DFT results

When Sr8Pd2P (space group C2/m) is calculated with r2SCAN+rVV10, the mean atoms-in-molecules (AIM) charge on Sr is 0.91 e, the mean atoms-in-molecules (AIM) charge on Pd is -2.55 e and the mean atoms-in-molecules (AIM) charge on P is -2.15 e. We ran r2SCAN on the gold scandium oxide AuScO₃ (space group No. 65) and found that its elastic tensor component C44 is 37.1 GPa, its elastic tensor component C55 is 23.7 GPa and its elastic tensor component C66 is 117 GPa. We ran r2SCAN on La6CoRh2Pt (space group R3) and found that its elastic tensor component C15 is -3.0 GPa. When the nickel chromium titanium sulfide NiCrTiS₄ (space group No. 74) is calculated with r2SCAN, the normalized volume derivative of the magnetic moment, (V/M)(dM/dV) is 1.29 and the incompressibility K is 86.2 GPa. We ran r2SCAN on Y3Pd2Au3 (space group P-62m) and found that its Y-site V_zz is 3.97 ×10²¹ V/m², its EFG asymmetry (Y) is 0.46, its Pd-site V_zz is 13.5 ×10²¹ V/m², its EFG asymmetry (Pd) is 0.00, its Pd NQCC (absolute value) is 215 MHz and its maximum palladium nuclear quadrupole resonance (NQR) frequency is 64.5 MHz. When FeTeSe (space group No. 31) is calculated with r2SCAN, the number of electrons in occupied 4p states per Se atom is 4.6 and the DOS-weighted average of E − E_F over occupied Se 4p states is -3.81 eV. When Cs₃PmSb₂O₆ (space group No. 164) is calculated with r2SCAN, the closest Sb–O contact distance is 1.94 Å, the closest Pm–O contact distance is 2.37 Å and the closest Cs–O contact distance is 3.17 Å. We ran r2SCAN on the sodium chromium tantalum selenide Na₃Cr₃TaSe₈ (space group No. 166) and found that its formation energy per atom is -1.03 eV per atom.